DFT results

formula & system & functional & remark & result \\
\hline
C in place of one Mo atom 0.6 Å below the Si-terminated Mo3Si(110) surface & C relaxes off the site & BEEF-vdW on rescaled rev-vdW-DF2 geometries & the same calculation in rev-vdW-DF2 missed its lab check on pure metals & ΔE$_{f}$(C_Mo) vs. CH$_{4}$(g) − 2 H$_{2}$(g) and solid Mo 4.08 eV; E$_{segr}$ from a like site at 4.1 Å depth to this site (negative if exothermic) -0.19 eV \\
amorphous InGaZnO$_{4}$ & O atom (bonded to 2 In, 1 Ga and 1 Zn at 1.95 to 2.27 Å), melt-quench model no. 6, without defects & r²SCAN with semicore states & such values missed their lab check; a learned potential made the glass & nuclear quadrupole coupling constant C_Q of ¹⁷O 1.53 MHz \\
sulfur–indium neutral-atom pair in isolation & lowest state found, classical two-body scattering using the repulsive portion of V(R), COM collision energy & scalar-relativistic r²SCAN & not checked against measurements; the basis may hold a barely bound electron too tightly & σ$_{MT}$(E = 3000 eV) 0.623 Å² \\
bare Cu(111) & surface Cu atom (bonded to 9 Cu, and to Cl and Ta of the adsorbate; 0.1 Å above the adsorbate-free surface's top heavy atom) beside intact adsorbed TaCl5, coverage 1.14 per nm² & r²SCAN+rVV10 & - & Cu-Cu bond length (min) 2.53 angstrom; upper end of the Cu–Cu bond-length range 2.59 angstrom; bond length between surface Cu and adsorbate Cl 2.39 angstrom; bond length between surface Cu and adsorbate Ta 2.97 angstrom \\